Simulation summary

Compound; Case; Theory; Remark; Result
reaction H2* + I* → HI* + H* on Al-terminated D023-ZrAl3(110); -; r2SCAN+rVV10//rev-vdW-DF2; not checked against measurements; Δ_rE for separately adsorbed species 1.44 eV
reaction H2O* + O* → 2 OH* on Al/Rh-terminated RhAl(110) precovered with 6.9 Al(CH3) per nm²; slab area 1.01 × 10⁻¹⁴ cm² per cell; rev-vdW-DF2; "not checked against measurements; an adsorbed state may be short-lived; the surface itself rearranges; the layer rearranges into a higher form than its reference, and a lower one may exist"; Δ_rE for separately adsorbed species -0.55 eV
the reaction Si2H6* → 2 SiH3* on Co/Si-terminated CoSi(100) precovered with 3.4 CH2CHCH2 per nm²; 1.17 nm² cell; rev-vdW-DF2; "not checked against measurements; the layer rearranges into a higher form than its reference, and a lower one may exist; an adsorbed state may be short-lived; it may split as it lands"; Δ_rE for separately adsorbed species -0.09 eV
reaction acac* → CH₃C(O)CHC(CH₂)O* + H* on Al/Ru-terminated RuAl(110); acac: acetylacetonate; r2SCAN+rVV10//rev-vdW-DF2; "not checked against measurements; the slab's lower magnetic state isn't used"; Δ_rE for separately adsorbed species -0.32 eV
*CH₃CH₂OH → *CH₂CH₂OH + *H on PF₃*-precovered Rh(111), 3.0 PF₃* nm⁻²; slab area 1.01 × 10⁻¹⁴ cm² per cell; RPBE//rev-vdW-DF2; not checked against measurements; Δ_rE for separately adsorbed species 0.31 eV
the reaction SiH3CH2CHCH2* → CH2CHCH2* + SiH3* on Ni/Si-terminated NiSi(010) (axes b < a < c); -; RPBE//rev-vdW-DF2; "not checked against measurements; a pose with a barely broken bond is lower"; Δ_rE for separately adsorbed species 0.34 eV
adsorbed CF₂C(O)CHC(CF)O → adsorbed CC(O)CHC(CF₂)O + adsorbed F on θ-CuAl₂(101) with Al/Cu termination; -; rev-vdW-DF2; not checked against measurements; Δ_rE for separately adsorbed species -2.23 eV
a-La₂Si₂O₇; reaction La-O + HCl → La-Cl + H-O of one molecule with one La-O bond, on average for 3 bonds taken as representative; PBE0-D3(BJ) on r2SCAN+rVV10 geometries; "the same calculation in r2SCAN+rVV10 missed its lab check on reaction energies; a learned potential made the glass; the search is unsure in glasses with a metal; at some sites the attacked bond doesn't fully break; at some sites it includes a lasting rearrangement of the glass"; energy change on reaction, starting from the free gas and the gas-free glass (negative when favoured) -0.15 eV
reaction Co(tmeda)(C₂H₅)Cl* + H* → Co(tmeda)Cl* + C₂H₆* on Co(0001); tmeda: tetramethylethylenediamine; rev-vdW-DF2; "this method puts whole depositions too far uphill; a pose with a barely broken bond is lower"; Δ_rE for separately adsorbed species -0.83 eV
*CH₃OH → *CH₂OH + *H on CO*-precovered Ru(0001), 9.8 CO* nm⁻²; slab area 1.02 × 10⁻¹⁴ cm² per cell; optB88-vdW//rev-vdW-DF2; not checked against measurements; Δ_rE for separately adsorbed species 0.34 eV
elementary step CNH* + * → CN* + H* on Ni₂Al₃(101̄1) with Al termination; -; RPBE//rev-vdW-DF2; not checked against measurements; Δ_rE for separately adsorbed species -0.12 eV
C–H activation step 1,3-CHD(ad) → c-CH₂CHCHCHCHCH(ad) + H(ad) on copper (111); chd: 1,3-cyclohexadiene; RPBE//rev-vdW-DF2; not checked against measurements; Δ_rE for separately adsorbed species 0.40 eV
the reaction SiClF3* → SiF3* + Cl* on Si-terminated HfSi(210) (axes b < c < a); -; r2SCAN+rVV10//rev-vdW-DF2; not checked against measurements; Δ_rE for separately adsorbed species -1.32 eV
reaction Mo(CO)* → Mo* + CO* on Mo/Si-terminated tetragonal MoSi2(110); -; RPBE//rev-vdW-DF2; this method puts whole depositions too far uphill; Δ_rE for separately adsorbed species -0.20 eV
NH* → H* + N* on Si/Ti-terminated Ti₅Si₃(0001); -; rev-vdW-DF2; "not checked against measurements; the program warned about an electronic state; an adsorbed atom has sunk below the surface"; Δ_rE for separately adsorbed species -2.80 eV
otherwise Cl-saturated Si(001)(2×1) containing rebonded SB steps; reaction Br* + H* → HBr(g) (recombinative desorption) at two neighbouring rebonded atoms at a step's foot (Ge-Br and Ge-H), slab model with a 4.73 nm² lateral cell; r2SCAN+rVV10; not checked against measurements; E_rxn to fully separated products 2.49 eV